DFT results

AlCV2 in P63/mmc, MAX phase, [2-1-10] shear in the (0001) plane with the other five stress components relaxed
functional: RPBE
remark: not checked against measurements
engineering shear strain at peak shear stress: 14 %

W5Si3 in I4/mcm, W5Si3-type structure, in shear on (010) along [001], other stresses relaxed
functional: r2SCAN
remark: not checked against measurements
engineering shear strain at peak shear stress: 22.6 %

ZrO2 in P21/c, baddeleyite structure, axes a < b < c, β = 99°, in shear on (110) along [00-1], other stresses relaxed
functional: RPBE
remark: not checked against measurements
engineering shear strain at peak shear stress: 7.0 %

AsIn in F-43m, sheared along [001] on (110), cell otherwise free to relax
functional: r2SCAN
remark: not checked against measurements
engineering shear strain at peak shear stress: 27.1 %

CSi in P63mc, B4 structure, fully relaxed (pure) shear in the (0001)[1-100] system
functional: PBEsol
remark: not checked against measurements
engineering shear strain at peak shear stress: 31.5 %

ZrS2 in P-3m1, 1T polytype, in shear on (0001) along [-1100], other stresses relaxed
functional: optB88-vdW
remark: not checked against measurements; the indices depend on the axes' setting, which may be turned 180° about c from the usual one
engineering shear strain at peak shear stress: 12.2 %

BaF2 in Fm-3m, fluorite-type structure, in shear on (111) along [11-2], other stresses relaxed
functional: r2SCAN
remark: not checked against measurements; in r2SCAN an instability sets in before the peak; the crystal gives way abruptly
engineering shear strain at peak shear stress: 35 %